* Tl2InPuBr6 in P21/c: r²SCAN+U Pu 6d orbital occupancy per atom 1.9, Pu 5f orbital occupancy per atom 5.3, occupied Pu 5f band center relative to the valence band maximum -0.87 eV, Br 4p orbital occupancy per atom 5.3, occupied Br 4p band center relative to the valence band maximum -2.30 eV
* CaRuSi2 in P21/m: r2SCAN average QTAIM charge of Ca 1.38 e, average QTAIM charge of Ru -1.31 e, average QTAIM charge of Si -0.04 e
* Tl4TmY3S8 in R-3m: r²SCAN+rVV10 electron eff. mass (ab plane) 1.1 m0, m_e* along c 0.65 m0
* Rb3Ce2ScTe6 in C2/m: r²SCAN+rVV10 calculated VBM–CBM gap 0.96 eV
* Sr2Pt3AgGe4 in P-4m2: r2SCAN (remark: metallic, and in good metals electrons carry most of the heat) Pugh's ratio B/G 2.85, v_l 3.96 km s⁻¹, transverse acoustic velocity 1.93 km s⁻¹, mean acoustic wave velocity 2.17 km s⁻¹, θ_D 238 K, minimum phonon thermal conductivity 0.59 W/(m K)
* TlInGa2I4 in P2/m: HSE06 calculated direct gap E_g^dir 1.65 eV, calculated energy gap including spin-orbit interaction 1.48 eV, calculated direct gap E_g,dir with spin-orbit coupling included 1.52 eV
* VNiGa2 in P4/mmm: r2SCAN 400–700 nm absorption cross section per volume of a sphere in water in the small-particle limit 13 μm²/μm³, 700–1350 nm absorption cross section per volume of a sphere in water in the small-particle limit 3.5 μm²/μm³
* SrCaPt2Ga4 in Amm2: r2SCAN electric field gradient (EFG) V_zz at strontium nuclei 6.78 ×10²¹ V/m², EFG asymmetry parameter η at the Sr site 0.98, magnitude of the Sr quadrupole coupling constant 50.0 MHz, highest pure quadrupole resonance frequency of strontium 7.64 MHz, electric field gradient (EFG) V_zz at calcium nuclei -3.16 ×10²¹ V/m², EFG asymmetry parameter η at the Ca site 0.94
* Nb3Co6Si2 in Im-3m: r2SCAN bulk modulus 204 GPa
* Ba6AsS3Br2 in C2/m: r²SCAN+rVV10 cell volume per atom 34.4 Å^3/atom
* Ac2IrBr in R-3m: r²SCAN+rVV10 average interband ε₂ between 800 and 2500 nm 18
* CmIn in P4/mmm: r2SCAN Bader basin volume averaged over Cm sites 24.4 Å³, average atomic basin volume of indium from Bader analysis 30.2 Å³
* NaIBr3 in P-1: r²SCAN+rVV10 I 5p orbital occupancy per atom 4.7, occupied I 5p band center relative to the valence band maximum -2.12 eV, Br 4p orbital occupancy per atom 5.3, occupied Br 4p band center relative to the valence band maximum -2.05 eV
* Ti2Ni2Ir2ZnAl in P-4m2: r2SCAN density of states at the Fermi level with spin-orbit coupling 0.49 per eV per atom, cohesive energy with SOC 5.26 eV per atom
* BaCa2Bi2 in P-3m1: r²SCAN+rVV10 shifted to the HSE06 gap calculated optical absorption onset relative to E_g 0.12 eV, threshold energy for direct absorption of 10 per micrometer 2.00 eV, α at 589 nm (direct transitions only) 17 per μm, ideal solar cell efficiency for a 0.5 μm thick absorber with direct absorption only 25.8 %
* Ti2Ni9Cu in P4/mmm: r2SCAN D(E_F) 0.63 per eV per atom
* CaYNi4Si4 in P4/mmm: r2SCAN shear modulus 71.8 GPa, elastic modulus (E) 182 GPa, Poisson's ratio σ 0.27, mass per unit volume 5.29 g/cm^3, K 129 GPa, A^U 0.21
* Mg3Zr12Ti in P4/mmm: r2SCAN 400–700 nm absorption cross section per volume of a sphere in water in the small-particle limit 15 μm²/μm³, 700–1350 nm absorption cross section per volume of a sphere in water in the small-particle limit 4.1 μm²/μm³
* Rb3Bi3ZrS8 in R-3m: r²SCAN+rVV10 Rb 4p orbital occupancy per atom 6.0, occupied Rb 4p band center relative to the valence band maximum -10.54 eV, Bi 6s orbital occupancy per atom 2.0, occupied Bi 6s band center relative to the valence band maximum -9.64 eV, Bi 6p orbital occupancy per atom 2.1, Zr 4d orbital occupancy per atom 2.5
* ordered Hg0.8Cd0.2F2 in I4/m: r2SCAN enthalpy of formation -1.79 eV per atom
* Ce2NiPdGe4 in Amm2: r2SCAN electric field gradient (EFG) V_zz at nickel nuclei -1.50 ×10²¹ V/m², EFG asymmetry parameter η at the Ni site 0.52, magnitude of the Ni quadrupole coupling constant 5.86 MHz, highest pure quadrupole resonance frequency of nickel 3.06 MHz, electric field gradient (EFG) V_zz at palladium nuclei -2.15 ×10²¹ V/m², EFG asymmetry parameter η at the Pd site 0.20
* V2O3 in P21/c: r²SCAN+U density-of-states mass of conduction electrons 13 m0, effective conduction band density of states (300 K) 1.2e+21 cm⁻³, separation between the lowest conduction band and the next one of the same spin 0.00 eV, effective mass (holes) 6.8 m0, hole density-of-states effective mass 9.8 m0, effective density of states at the valence band edge at 300 K 7.7e+20 cm⁻³
* Ta2MnCo in Fm-3m: r2SCAN modulus of the Co atomic spin moment with SO coupling 1.57 μB, net spin moment μ_S from a spin-orbit calculation 1.74 μB per formula unit
* Sc5MgRu6 in Immm: r2SCAN bare plasma frequency ω_pl 5.11 eV, root-mean-square Fermi velocity 4.11 ×10⁵ m/s, ρ_0λ product 8.79 ×10⁻¹⁶ Ω m², ħω_p,min 4.43 eV, max. plasma freq. 6.16 eV, resistivity–mean free path product along the best axis 6.57 ×10⁻¹⁶ Ω m²